Computed values

According to DFT (r2SCAN), a Si-on-N substitution in tetragonal TiTaN<sub>2</sub> (I4<sub>1</sub>/amd, No. 141) (alloy with an ordered atomic arrangement) has a Bader charge on Si of -1.19 e, a local magnetic moment on Si of 0 μB, a relaxation volume ΔV<sub>rel</sub> of 14.2 Å^3, a minimum Si-Ti distance of 2.30 Å, a minimum Si-Ta distance of 2.36 Å and a minimum Si-N distance of 2.90 Å.

At the r²SCAN on r²SCAN+rVV10 geometries level, a Si atom (in C2H6ClSi; bonded to 2 C and Cl, and to O of the surface) of reacted SiMe2Cl2 (split into C2H6ClSi (on Hf and O) and Cl (on Hf)) on bare (-111) surface of monoclinic HfO<sub>2</sub> (adsorbed at an areal density of 0.76/nm²) (remark: other products may be lower) shows an initial-state Bader charge of Si (no core hole) of 2.90 e, a net Bader charge of the core-ionized silicon atom, core-hole charge included of 2.26 e and an increase in the adsorbate's Bader electron population with the core hole (an overestimate of the charge transfer) of 0.29.

At the DFT (r2SCAN) level, a C-on-Si substitution complexed with a Hf-on-Si substitution in β-silicon nitride (net charge -2 e) shows a Q_Si (Bader, single atom at r = 3.7 Å from the defect centre) of 3.07 e, a Q_N (Bader, single atom at r = 3.9 Å from the defect centre) of -2.29 e and a Q_N (Bader, single atom at r = 4.1 Å from the defect centre) of -2.30 e.

At the r²SCAN on r²SCAN+rVV10 geometries level, a Si atom (in C2H6Si; bonded to 2 C, and to 3 Rh of the surface) of the adsorbed product of the step SiMe3* → SiMe2* + Me* (earlier: SiMe3(NMe2) dissociates at its bond to NMe2) on bare Rh(111) (coverage 1.01 per nm²) (remark: the product may have lower forms) shows an initial-state Bader charge of Si (no core hole) of 2.05 e, a net Bader charge of the core-ionized silicon atom, core-hole charge included of 0.90 e and an increase in the adsorbate's Bader electron population with the core hole (an overestimate of the charge transfer) of 1.55.

At the r²SCAN on r²SCAN+rVV10 geometries level, a surface Si atom (bonded to 3 Si, and to Hf of the adsorbate; 1.0 Å below the adsorbate-free surface's top heavy atom) beside intact adsorbed HfCl4 on bare silicon (111) in the adatom and rest-atom (2×2) reconstruction (adsorbed at an areal density of 0.65/nm²) (remark: the real surface's full reconstruction is left out; partly dissociated, with a bond stretched by over 18%; at best metastable, as a reacted form is lower) shows an initial-state Bader charge of Si (no core hole) of -0.01 e and a net Bader charge of the core-ionized silicon atom, core-hole charge included of -1.46 e.

At the DFT (r2SCAN) level, a La-on-Zr substitution complexed with an O vacancy in zircon (ZrSiO<sub>4</sub>) (charge +1, atom: Si with 4 O at 1.60 to 1.75 Å, 2.5 Å from the defect) shows a ground-state partial charge on silicon from Bader analysis of 3.16 e and a change in Si Bader charge relative to the perfect crystal of -0.03 e.

According to r²SCAN on r²SCAN+rVV10 geometries, a Si atom (bonded to 2 H and 2 Cl, and to O of the surface) of intact adsorbed SiH2Cl2 on bare (-111) surface of monoclinic ZrO<sub>2</sub> (adsorbed at an areal density of 0.75/nm²) (remark: at best metastable, as a reacted form is lower) has an initial-state Bader charge of Si (no core hole) of 2.85 e, a net Bader charge of the core-ionized silicon atom, core-hole charge included of 2.22 e and an increase in the adsorbate's Bader electron population with the core hole (an overestimate of the charge transfer) of 0.34.

According to DFT (r2SCAN), Ge on Si's site next to interstitial Li in α-quartz SiO2 (P3221) (charge +1) has a Q_Si (Bader, single atom at r = 3.8 Å from the defect centre) of 3.25 e and a Q_Si (Bader, single atom at r = 4.3 Å from the defect centre) of 3.25 e.

According to DFT (r2SCAN), an Os-on-Si substitution in zinc-blende Si<sub>0.5</sub>Ge<sub>0.5</sub> (an ordered alloy, charge 0, atom: Si with 4 Ge at 2.40 to 2.42 Å, 3.9 Å from the defect) (remark: metastable, as the same atoms form a lower defect) has a ground-state partial charge on silicon from Bader analysis of 0.33 e and a change in Si Bader charge relative to the perfect crystal of -0.02 e.

According to DFT (r2SCAN), a C antisite on the Si site complexed with a F-on-C substitution in 4H-silicon carbide (4H polytype, charge -1, on the C site with 4 Si at 1.88 to 1.90 Å and the Si site with 4 C at 1.89 to 1.90 Å, atom: Si with 1 F at 1.62 Å and 3 C at 1.83 to 1.86 Å, 1.6 Å from the defect) has a ground-state partial charge on silicon from Bader analysis of 2.85 e and a change in Si Bader charge relative to the perfect crystal of 0.11 e.

At the r²SCAN on r²SCAN+rVV10 geometries level, a Si atom (bonded to 2 N and 2 C) of intact adsorbed SiMe2(NMe2)2 on hydroxylated anatase TiO2(001), with 4.7 terminal OH per nm² (coverage 0.78 per nm²) (remark: the real surface's full reconstruction is left out; at best metastable, as a reacted form is lower) shows an initial-state Bader charge of Si (no core hole) of 2.91 e, a net Bader charge of the core-ionized silicon atom, core-hole charge included of 2.35 e and an increase in the adsorbate's Bader electron population with the core hole (an overestimate of the charge transfer) of 0.12.

At the r²SCAN on r²SCAN+rVV10 geometries level, a Si atom (bonded to 2 H and 2 I, and to 4 W of the surface) of intact adsorbed SiH2I2 on clean (110) surface of tungsten (adsorbed at an areal density of 0.88/nm²) (remark: at best metastable, as a reacted form is lower) shows an initial-state Bader charge of Si (no core hole) of 1.10 e, a net Bader charge of the core-ionized silicon atom, core-hole charge included of -0.04 e and an increase in the adsorbate's Bader electron population with the core hole (an overestimate of the charge transfer) of 1.25.

At the DFT (r2SCAN) level, Bi on Hf's site in HfSiO4 (I41/amd) (charge +1, atom: Si with 4 O at 1.61 to 1.64 Å, 3.0 Å from the defect) shows a ground-state partial charge on silicon from Bader analysis of 3.18 e and a change in Si Bader charge relative to the perfect crystal of -0.01 e.

At the DFT (r2SCAN) level, a C-on-B substitution complexed with a Si-on-B substitution in c-boron nitride (charge 0, atom: Si with 4 N at 1.69 to 1.77 Å and 1 C at 1.87 Å, part of the defect) shows a ground-state partial charge on silicon from Bader analysis of 3.08 e.

According to DFT (r2SCAN), a Si-on-Y substitution complexed with an O vacancy in cubic yttrium oxide (Ia-3, No. 206) (charge -3, on the Y site with 6 O at 2.25 to 2.33 Å, atom: Si with 1 O at 1.77 Å and 4 Y at 2.82 to 2.99 Å, part of the defect) has a ground-state partial charge on silicon from Bader analysis of -0.74 e.

According to r²SCAN on r²SCAN+rVV10 geometries, a Si atom (in C4H13N2Si; bonded to H and 2 N, and to Ti of the surface) of the adsorbed product of the step SiH(NMe2)3 → SiH(NMe2)2* + NMe2* on bare TiN(100) (coverage 0.86 per nm²) (remark: the program warned about the relaxation's electronic state; the product may have lower forms; the hole is probably overscreened in this small cell) has a net Bader charge of the core-ionized silicon atom, core-hole charge included of 1.43 e and an increase in the adsorbate's Bader electron population with the core hole (an overestimate of the charge transfer) of 0.65.